compound  symmetry  method  result
alpha-dysprosium  -  r²SCAN  ħω_p 3.32 eV; root mean square (RMS) electron velocity on the Fermi surface 3.98 ×10⁵ m/s; bulk resistivity × electron mean free path 18.2 ×10⁻¹⁶ Ω m²; minimum unscreened plasma frequency 3.08 eV; maximum plasma frequency 3.76 eV; ρ × λ (best axis) 15.3 ×10⁻¹⁶ Ω m²
TaW4Mo5  P4/mmm  r²SCAN  ħω_p 6.57 eV; root mean square (RMS) electron velocity on the Fermi surface 7.62 ×10⁵ m/s; bulk resistivity × electron mean free path 9.13 ×10⁻¹⁶ Ω m²; minimum unscreened plasma frequency 6.19 eV; maximum plasma frequency 6.75 eV; ρ × λ (best axis) 8.78 ×10⁻¹⁶ Ω m²
Pd6CuGa  P4/mmm  r²SCAN  ħω_p 5.26 eV; root mean square (RMS) electron velocity on the Fermi surface 3.99 ×10⁵ m/s; bulk resistivity × electron mean free path 8.45 ×10⁻¹⁶ Ω m²; minimum unscreened plasma frequency 5.22 eV; maximum plasma frequency 5.32 eV; ρ × λ (best axis) 8.40 ×10⁻¹⁶ Ω m²
Sr2Ir3ZnSn4  P-4m2  r²SCAN  ħω_p 4.04 eV; root mean square (RMS) electron velocity on the Fermi surface 4.87 ×10⁵ m/s; bulk resistivity × electron mean free path 15.3 ×10⁻¹⁶ Ω m²; minimum unscreened plasma frequency 2.55 eV; maximum plasma frequency 4.61 eV; ρ × λ (best axis) 12.0 ×10⁻¹⁶ Ω m²
VMo11  Immm  r²SCAN  ħω_p 6.83 eV; root mean square (RMS) electron velocity on the Fermi surface 7.33 ×10⁵ m/s; bulk resistivity × electron mean free path 8.44 ×10⁻¹⁶ Ω m²; minimum unscreened plasma frequency 6.59 eV; maximum plasma frequency 6.99 eV; ρ × λ (best axis) 8.12 ×10⁻¹⁶ Ω m²
Mg2PdPt3Si4  P-4m2  r²SCAN  ħω_p 5.08 eV; root mean square (RMS) electron velocity on the Fermi surface 6.10 ×10⁵ m/s; bulk resistivity × electron mean free path 12.2 ×10⁻¹⁶ Ω m²; minimum unscreened plasma frequency 4.93 eV; maximum plasma frequency 5.16 eV; ρ × λ (best axis) 11.4 ×10⁻¹⁶ Ω m²
TiNiAs  Pnma  r²SCAN  ħω_p 2.13 eV; root mean square (RMS) electron velocity on the Fermi surface 1.90 ×10⁵ m/s; bulk resistivity × electron mean free path 21.7 ×10⁻¹⁶ Ω m²; minimum unscreened plasma frequency 1.78 eV; maximum plasma frequency 2.46 eV; ρ × λ (best axis) 16.1 ×10⁻¹⁶ Ω m²
Nb4V2In3C3  C2/c  r²SCAN  ħω_p 3.23 eV; root mean square (RMS) electron velocity on the Fermi surface 3.45 ×10⁵ m/s; bulk resistivity × electron mean free path 17.4 ×10⁻¹⁶ Ω m²; minimum unscreened plasma frequency 2.48 eV; maximum plasma frequency 3.59 eV; ρ × λ (best axis) 14.6 ×10⁻¹⁶ Ω m²
ScMnAl5  P4/mmm  r²SCAN  ħω_p 3.43 eV; root mean square (RMS) electron velocity on the Fermi surface 4.31 ×10⁵ m/s; bulk resistivity × electron mean free path 19.4 ×10⁻¹⁶ Ω m²; minimum unscreened plasma frequency 3.23 eV; maximum plasma frequency 3.82 eV; ρ × λ (best axis) 15.8 ×10⁻¹⁶ Ω m²
Ca2MgPt2  C2/c  r²SCAN  ħω_p 3.43 eV; root mean square (RMS) electron velocity on the Fermi surface 5.37 ×10⁵ m/s; bulk resistivity × electron mean free path 23.8 ×10⁻¹⁶ Ω m²; minimum unscreened plasma frequency 2.58 eV; maximum plasma frequency 3.97 eV; ρ × λ (best axis) 18.3 ×10⁻¹⁶ Ω m²
Ti6ZnSb2  P-62m  r²SCAN  ħω_p 2.29 eV; root mean square (RMS) electron velocity on the Fermi surface 2.37 ×10⁵ m/s; bulk resistivity × electron mean free path 23.0 ×10⁻¹⁶ Ω m²; minimum unscreened plasma frequency 1.34 eV; maximum plasma frequency 3.49 eV; ρ × λ (best axis) 9.92 ×10⁻¹⁶ Ω m²
VW2Mo  F-43m  r²SCAN  ħω_p 6.99 eV; root mean square (RMS) electron velocity on the Fermi surface 8.23 ×10⁵ m/s; bulk resistivity × electron mean free path 8.91 ×10⁻¹⁶ Ω m²
Cr3PtN  P-4m2  r²SCAN  ħω_p 2.29 eV; root mean square (RMS) electron velocity on the Fermi surface 1.78 ×10⁵ m/s; bulk resistivity × electron mean free path 18.3 ×10⁻¹⁶ Ω m²; minimum unscreened plasma frequency 1.56 eV; maximum plasma frequency 2.58 eV; ρ × λ (best axis) 14.9 ×10⁻¹⁶ Ω m²
BaCaCu2Zn2  P-3m1  r²SCAN  ħω_p 4.49 eV; root mean square (RMS) electron velocity on the Fermi surface 5.82 ×10⁵ m/s; bulk resistivity × electron mean free path 16.4 ×10⁻¹⁶ Ω m²; minimum unscreened plasma frequency 2.34 eV; maximum plasma frequency 5.25 eV; ρ × λ (best axis) 12.7 ×10⁻¹⁶ Ω m²
Ti2Co3Ir3  Pmmm  r²SCAN  ħω_p 4.03 eV; root mean square (RMS) electron velocity on the Fermi surface 3.56 ×10⁵ m/s; bulk resistivity × electron mean free path 11.9 ×10⁻¹⁶ Ω m²; minimum unscreened plasma frequency 3.56 eV; maximum plasma frequency 4.54 eV; ρ × λ (best axis) 8.97 ×10⁻¹⁶ Ω m²
Sc10Sn3Sb3  P-62m  r²SCAN  ħω_p 1.96 eV; root mean square (RMS) electron velocity on the Fermi surface 2.15 ×10⁵ m/s; bulk resistivity × electron mean free path 29.1 ×10⁻¹⁶ Ω m²; minimum unscreened plasma frequency 1.95 eV; maximum plasma frequency 2.00 eV; ρ × λ (best axis) 29.1 ×10⁻¹⁶ Ω m²
Y3ScPd2  Immm  r²SCAN  ħω_p 2.90 eV; root mean square (RMS) electron velocity on the Fermi surface 2.51 ×10⁵ m/s; bulk resistivity × electron mean free path 16.2 ×10⁻¹⁶ Ω m²; minimum unscreened plasma frequency 1.79 eV; maximum plasma frequency 3.43 eV; ρ × λ (best axis) 12.3 ×10⁻¹⁶ Ω m²
Mg7In6  R-3m  r²SCAN  ħω_p 6.62 eV; root mean square (RMS) electron velocity on the Fermi surface 9.71 ×10⁵ m/s; bulk resistivity × electron mean free path 11.6 ×10⁻¹⁶ Ω m²; minimum unscreened plasma frequency 6.45 eV; maximum plasma frequency 6.97 eV; ρ × λ (best axis) 10.8 ×10⁻¹⁶ Ω m²
YRuIn4  Pmma  r²SCAN  ħω_p 3.38 eV; root mean square (RMS) electron velocity on the Fermi surface 5.68 ×10⁵ m/s; bulk resistivity × electron mean free path 25.6 ×10⁻¹⁶ Ω m²; minimum unscreened plasma frequency 3.02 eV; maximum plasma frequency 3.69 eV; ρ × λ (best axis) 21.3 ×10⁻¹⁶ Ω m²
TaNb  Pm-3m  r²SCAN  ħω_p 8.93 eV; root mean square (RMS) electron velocity on the Fermi surface 6.46 ×10⁵ m/s; bulk resistivity × electron mean free path 4.18 ×10⁻¹⁶ Ω m²
Ho4NiB14  P4/mnc  r²SCAN  ħω_p 2.32 eV; root mean square (RMS) electron velocity on the Fermi surface 4.17 ×10⁵ m/s; bulk resistivity × electron mean free path 40.7 ×10⁻¹⁶ Ω m²; minimum unscreened plasma frequency 2.12 eV; maximum plasma frequency 2.68 eV; ρ × λ (best axis) 31.0 ×10⁻¹⁶ Ω m²
MgZrNiZn  F-43m  r²SCAN  ħω_p 3.33 eV; root mean square (RMS) electron velocity on the Fermi surface 3.71 ×10⁵ m/s; bulk resistivity × electron mean free path 18.1 ×10⁻¹⁶ Ω m²
Ba3ZrNb5O12  P4/nmm  r²SCAN  ħω_p 2.58 eV; root mean square (RMS) electron velocity on the Fermi surface 5.28 ×10⁵ m/s; bulk resistivity × electron mean free path 39.8 ×10⁻¹⁶ Ω m²; minimum unscreened plasma frequency 0.59 eV; maximum plasma frequency 3.14 eV; ρ × λ (best axis) 27.0 ×10⁻¹⁶ Ω m²
YSc2Rh9  R-3m  r²SCAN  ħω_p 4.01 eV; root mean square (RMS) electron velocity on the Fermi surface 3.38 ×10⁵ m/s; bulk resistivity × electron mean free path 11.1 ×10⁻¹⁶ Ω m²; minimum unscreened plasma frequency 3.43 eV; maximum plasma frequency 4.27 eV; ρ × λ (best axis) 10.3 ×10⁻¹⁶ Ω m²